Simulation summary

formula & system & functional & remark & result \\
\hline
the gas-phase ion-pair formation e⁻ + GaH2Ph → GaHPh⁺ + H⁻ + e⁻ & - & r²SCAN-D4//ωB97X-D3(BJ) & not checked against measurements & thermodynamic threshold (T = 0 K) 9.02 eV \\
amorphous mixed oxide of indium, gallium and zinc in the atomic proportions 1:2:1 & Ga atom (bonded to 4 O; 3.70 Å from the defect) at interstitial H (charge -1; as a hydroxyl; nearest metals Ga at 2.4 Å, Zn at 2.5 Å, Zn at 2.5 Å, In at 2.6 Å and Ga at 2.8 Å) & LAK on r²SCAN geometries & such values missed their lab check; a learned potential made the glass; metals trap two of the electrons, and in HSE06 such forms are almost never as stable as charge +1 & ⁷¹Ga QCC (C_Q) -16.0 MHz \\
chlorinated monoclinic HfO2(-111), with 9.2 Cl per nm² & ligand transfer Cl* + BBr3 → Br* + BClBr2, which hands Br to a top Hf atom (originally bonded to 4 O and 3 Cl), 1.31 nm² cell & RPBE//r²SCAN+rVV10 & not checked against measurements; includes the strain of a crowded layer & adsorption energy before reaction (negative if bound) 0.23 eV \\
monoclinic Ga$_{2}$O$_{3}$ & iron substitutional on gallium (Fe$_{\mathrm{Ga}}$), in its lowest form at each charge & r²SCAN & not checked against measurements & V$_{rel}$ (q = 0) 1.9 Å3 \\
α-cristobalite SiO2(101) with 4.9 single silanols per nm² & band of the antisymmetric Mo-Cl stretch of Cl bonded to Mo (the lower in wavenumber of 2 such; one mode per cell) at the reacting site before the step O-MoCl4* + H2O + H2O → O-MoCl3(OH)* + HCl + H2O (earlier: MoCl5 binds at O-H and loses Cl as HCl), 1.6 nm² cell & GGA-PBEsol & such values missed their lab check in r2SCAN+rVV10; less sure, as it couples to atoms that were held & harmonic normal-mode frequency 384 cm-1 \\
homogeneous gas reaction WOF$_{4}$ + HI → W(OH)F$_{4}$I (addition route) & - & transition-state theory with Eckart tunneling on CCSD(T)//ωB97X-D3(BJ) & not checked against measurements; may be far slower at low pressure; its basis overbinds saddles with such heavy atoms, so the barrier is probably too low & log10 rate constant (cm3 molecule-1 s-1, 100 °C, high-P limit) -27.2; log10 rate constant (cm3 molecule-1 s-1, 200 °C, high-P limit) -24.3; log10 rate constant (cm3 molecule-1 s-1, 300 °C, high-P limit) -22.3; log10 rate constant (cm3 molecule-1 s-1, 400 °C, high-P limit) -20.9 \\
an O vacancy in amorphous In-Zn oxide (In:Zn = 1:3) & 153-atom sample no. 5 & r²SCAN & a learned potential made the glass; not checked against measurements & mean relative energy of all O-site configurations, each locally relaxed only, vs. the lowest-energy structure found, charge +2 1.26 eV; energy standard deviation over every O site, q = +2, local relaxation only 0.54 eV \\
reaction Rh(EtCp)(cod)(g) → Rh(s) + 39/4 C(s) + 21/4 CH4(g) & cod: 1,5-cyclooctadiene & RPBE//rev-vdW-DF2 & this method missed its lab check, putting depositions too far uphill & ΔE$_{rxn}$ (electronic) -4.87 eV; reaction Gibbs energy at 200 °C with all gaseous species at partial pressures of 1 bar -7.90 eV; reaction Gibbs energy at 300 °C with all gaseous species at partial pressures of 1 bar -8.46 eV; reaction Gibbs energy at 400 °C with all gaseous species at partial pressures of 1 bar -9.00 eV \\
diamond (C) & substitutional fluorine dopant (F$_{\mathrm{C}}$), with the pure elements as reservoirs & HSE & not checked against measurements & formation energy ΔE$_{f}$ with the Fermi level at the center of the bandgap 7.30 eV; preferred defect charge q with the electron chemical potential at mid-gap 0.00 e; defect formation energy ΔH$_{D}$,q (q = +1, E$_{F}$ = E$_{V}$) 6.12 eV; defect formation energy ΔH$_{D}$,q (q = 0, E$_{F}$ = E$_{V}$) 7.30 eV; defect formation energy ΔH$_{D}$,q (q = -1, E$_{F}$ = E$_{V}$) 10.80 eV \\
an isolated pair of neutral W and Bi atoms & lowest electronic state found, the interaction energy over the bare nuclei's repulsion & scalar-relativistic r²SCAN & not checked against measurements & screening function at an interatomic distance of 1 Å 0.00407; screening function at an interatomic distance of 1.1 Å 0.00289 \\
CH$_{3}$C(CH$_{2}$)(CH$_{3}$)N(ads) → CH$_{3}$C(CH$_{2}$)CH$_{3}$(ads) + N(ads) on Si-terminated tetragonal MoSi$_{2}$(112) & - & optB88-vdW//rev-vdW-DF2 & not checked against measurements; the surface itself rearranges & Δ$_{r}$E for separately adsorbed species 0.14 eV \\
single Ge_Si defect 4.4 Å beneath the Si-terminated (111) surface of C54-TiSi$_{2}$ & axes a < b < c & RPBE on rescaled rev-vdW-DF2 geometries & the same calculation in rev-vdW-DF2 missed its lab check on pure metals; the clean surface is partly reconstructed & substitutional formation energy E$_{form}$ (Ge supplied by solid germanium, Si removed to solid silicon) 0.35 eV \\
amorphous mixed oxide of indium, gallium and zinc in the atomic proportions 2:1:1 & In atom (with a share of the trapped electrons; neighbours O at 2.16, 2.16, 2.24 and 2.48 Å; nearest metal In at 2.73 Å; 2.77 Å from the defect) at interstitial H (charge -1; as a hydroxyl; nearest metals In at 2.7 Å, In at 2.8 Å, In at 2.9 Å, Ga at 2.9 Å and Ga at 2.9 Å) & HSE06 ΔSCF on r²SCAN geometries & not checked against measurements; a learned potential made the glass; metals trap two of the electrons, and in HSE06 such forms are almost never as stable as charge +1; includes a lasting rearrangement of the glass; without the cell's charged background, about 0.2 eV higher per unit of positive charge & In 3d core-level shift (CLS) from the mean In binding energy in the pristine film -0.04 eV \\
Si(111), with one F on each top Si atom & etch step F2(g) → F (on a further Si) + F (on its neighbour Si and a further Si), with the surface's Si-Si parted (the first reaction of F2 near the Si-Si back bond of (*Si)2SiF2; once the site has reacted with 1 F2), 1.15 nm² cell & transition-state theory on rev-vdW-DF2//r²SCAN+rVV10 & r2SCAN+rVV10 missed its lab check on barriers; a lower path may exist; an adsorbed atom starts beneath the surface; another bond may react more easily & log10 of the reaction rate per free site (s⁻¹) from the gas at 1 Torr and 25 °C 2.0; log10 of the reaction rate per free site (s⁻¹) from the gas at 1 Torr and 250 °C 2.6; log10 of the reaction rate per free site (s⁻¹) from the gas at 1 Torr and 600 °C 3.2 \\
single copper adatom on a bare TiN(100) surface & - & RPBE & the same calculation in r2SCAN+rVV10 missed its lab check on metal adatoms; the program warned about an electronic state & energy change on adsorbing an isolated atom on the surface (negative if bound) -1.302 eV \\
gas-phase EI fragmentation GaH(NH$_{2}$)$_{2}$ + e⁻ → [Ga(NH$_{2}$)$_{2}$]⁺ + H + 2e⁻ & - & ωB97M-V//ωB97X-D3(BJ) & not checked against measurements & thermodynamic threshold (T = 0 K) 10.13 eV \\
non-crystalline InGaZnO$_{4}$ formed by cooling at 3 kelvin per picosecond & Ga atom (bonded to 4 O; 3.18 Å from the defect) at an O vacancy holding one H (charge -1; as H on metal; the missing O was bonded to 1 In, 1 Ga and 2 Zn; nearest metals Ga at 1.7 Å, Zn at 1.9 Å, In at 2.4 Å, Zn at 2.5 Å and Ga at 3.5 Å) & LAK on r²SCAN geometries & such values missed their lab check; a learned potential made the glass; it may ionize in a larger cell; metals trap two of the electrons, and in HSE06 such forms are almost never as stable as charge +1 & ⁷¹Ga QCC (C_Q) 13.8 MHz \\
titanium adatom on ruthenium (0001) & - & r²SCAN+rVV10 & - & closest Ru separation at the energetically most favourable adsorption site 2.37 Å; adatom z coordinate at its ground-state site, with the clean surface's topmost atom at z = 0 1.76 Å; Bader partial charge at the energetically preferred site 1.12 e; absolute value of the Hirshfeld-projected spin moment on the adatom, most stable site 0.00 Bohr magnetons \\
bixbyite In$_{2}$O$_{3}$ & complex of a vacancy on the indium sublattice and a zinc substitutional on indium (V$_{\mathrm{In}}$–Zn$_{\mathrm{In}}$), charge -1, spin 1/2, on the In site with 6 O at a mean 2.18 Å and the In site with 6 O at a mean 2.19 Å, about C1 symmetry, nucleus: Zn with 5 O at 2.04 to 2.17 Å, part of the defect, 2.73 Å from the atom with the most spin & HSE & - & C$_{Q}$(⁶⁷Zn) 17.0 MHz; asymmetry parameter η 0.14; spin density integrated over the atom's Voronoi cell 0.001 electrons; PAW-sphere s spin population of the atom -0.001 electrons; N$_{d}$↑ − N$_{d}$↓ in the atom's PAW sphere 0.001 electrons \\
gaseous WF5(OH)⁺ & doublet, cation of: pentafluoro(hydroxo)tungsten & ωB97X-D3(BJ) & - & widest F–W–O angle 179 degrees \\
oxygen vacancy in amorphous In–Ga–Zn–O (In:Ga:Zn = 2:3:1) & 174-atom sample no. 5, Fermi level at the conduction band minimum, against ½O2 & r²SCAN & a learned potential made the glass; not checked against measurements & combined formation (lowest) and long-range migration energy, E$_{f}$ + E$_{b}$, in the +2 charge state 3.33 eV \\
splitting of CH$_{3}$OH* into CH$_{3}$* + OH* on the mixed nickel/silicon-terminated NiSi(111) surface & - & RPBE//rev-vdW-DF2 & not checked against measurements & Δ$_{r}$E for separately adsorbed species -2.26 eV \\
an isolated pair of neutral Al and Os atoms & lowest electronic state found, relative to the separate atoms & scalar-relativistic MP2 & not checked against measurements; lacks spin-orbit coupling, which matters here & E$_{int}$ at R = 1.5 Å 11.17 eV; E$_{int}$ at R = 1.6 Å 6.133 eV; E$_{int}$ at R = 1.8 Å 0.532 eV; E$_{int}$ at R = 2 Å -1.858 eV; E$_{int}$ at R = 2.2 Å -2.148 eV \\
single Rh atom on unsupported 1H-phase MoTe$_{2}$ monolayer with one Mo atom removed & - & HSE06+rVV10 on r²SCAN+rVV10 geometries & not checked against measurements; a trap on the path costs more to leave; leaving the opening costs more & cross-layer diffusion barrier starting at the landing site 0.73 eV \\
isolated neutral Ga–Ga atom pair & lowest electronic state found, classical scattering by the repulsive part of the potential, Ga striking Ga at rest, by laboratory energy & scalar-relativistic r²SCAN & not checked against measurements & elastic stopping cross section at 200 eV 365 eV Å²; elastic stopping cross section at 600 eV 699 eV Å²; elastic stopping cross section at 2000 eV 1270 eV Å²; elastic stopping cross section at 6000 eV 1940 eV Å² \\
an isolated pair of neutral Ca and Xe atoms & lowest electronic state found, relative to the separate atoms & scalar-relativistic MP2 & not checked against measurements & E$_{int}$ at R = 2 Å 7.928 eV; E$_{int}$ at R = 2.2 Å 4.305 eV; E$_{int}$ at R = 2.4 Å 2.379 eV; E$_{int}$ at R = 2.6 Å 1.363 eV; E$_{int}$ at R = 2.8 Å 0.819 eV; E$_{int}$ at R = 3 Å 0.514 eV \\
OH-terminated amorphous TiO$_{2}$ (4.1 groups/nm²) bearing O-Ru(PhEt)(Et-chd·H)* formed from Ru(PhEt)(Et-chd) and O-H* & reaction Ru(PhEt)(Et-chd·H)* + H2 → Ru(Et-chd·H)(H2)* + PhEt (with the co-reactant's H-H bond parted), 1.46 nm² cell, gas at 10 Pa & transition-state theory on r²SCAN+rVV10 & not checked against measurements; a lower path may exist; from a constrained structure, not a true saddle; one patch of a glass that a learned potential made; the precursor's own reaction is doubtful; with estimated vibrations & Arrhenius E$_{a}$ of the reaction from the adsorbed state at 250 °C 0.47 eV; log10 of the prefactor of the reaction from the adsorbed state in s⁻¹ at 250 °C 11.6; lg(k/s⁻¹) for the reaction starting from the adsorbed state, 250 °C 7.1; log10 of the reaction probability at 250 °C -6.0 \\
bare Mo(110) versus α-cristobalite SiO2(101) with 4.9 Si-H per nm² & initial uptake of MoCl5 after the inhibitor aniline (100 Pa; a layer with a one-molecule gap in each cell wherever it stays), precursor at 10 Pa & transition-state theory on optB88-vdW//r²SCAN+rVV10 (no better than guessing on published processes) & r2SCAN+rVV10 missed its lab check on sticking probabilities; first steps on ideal surfaces, not a film's selectivity; the limits are for a further step that takes 1 s or no time; this approach missed its lab check on selectivity; uptake on Mo(110) may be too high & lower limit of log10 of the uptake rate on Mo(110) over that on H-terminated cristobalite (250 °C) 8.5; lower limit of log10 of the uptake rate on Mo(110) over that on H-terminated cristobalite (400 °C) 7.6; lower limit of log10 of the uptake rate on Mo(110) over that on H-terminated cristobalite (550 °C) 7; upper limit of log10 of the uptake rate on Mo(110) over that on H-terminated cristobalite (250 °C) 13.1; upper limit of log10 of the uptake rate on Mo(110) over that on H-terminated cristobalite (400 °C) 11.3; upper limit of log10 of the uptake rate on Mo(110) over that on H-terminated cristobalite (550 °C) 10.0 \\
Ge-doped monoclinic Hf$_{0.5}$Zr$_{0.5}$O$_{2}$ (P21/c) with 6.25% of cation sites doped and uncompensated O vacancies on 1.56% of O sites & stress-free, one quasi-random Hf15Zr15Ge2O63 cell & HSE06 on r²SCAN+rVV10 geometries & not checked against measurements & HOMO energy relative to the polar Pca2_1 phase, anion-aligned 0.16 eV; conduction-band offset relative to the polar Pca21 phase (anion-aligned) 0.04 eV \\
CHCHCHC(a) → CHCHC(a) + CH(a) on the rhodium (111) surface & - & RPBE//rev-vdW-DF2 & - & reaction barrier measured from the adsorbed reactant 0.94 eV \\
gas-phase oxidative addition Rh(hfac)(CO)2 + H2 → RhH2(hfac)(CO)2 & hfac: hexafluoroacetylacetonate & transition-state theory with Eckart tunneling on PBE0-D3(BJ)//ωB97X-D3(BJ) & the same calculation in ωB97M-V missed its lab check on rates; may be far slower at low pressure & log10 rate constant (cm3 molecule-1 s-1, 100 °C, high-P limit) -24.1; log10 rate constant (cm3 molecule-1 s-1, 200 °C, high-P limit) -21.4; log10 rate constant (cm3 molecule-1 s-1, 300 °C, high-P limit) -19.6; log10 rate constant (cm3 molecule-1 s-1, 400 °C, high-P limit) -18.4 \\
gallium zinc oxide (amorphous, 5 Ga per 1 Zn) & O atom (bonded to 2 Ga and 2 Zn; 3.36 Å from the defect) at interstitial H (charge -1; as a hydroxyl; nearest metals Ga at 2.3 Å, Zn at 2.8 Å, Ga at 3.0 Å, Ga at 3.1 Å and Ga at 3.1 Å) & LAK on r²SCAN geometries & such values missed their lab check; a learned potential made the glass; metals trap two of the electrons, and in HSE06 such forms are almost never as stable as charge +1 & ¹⁷O NMR quadrupolar coupling parameter C_Q 2.32 MHz \\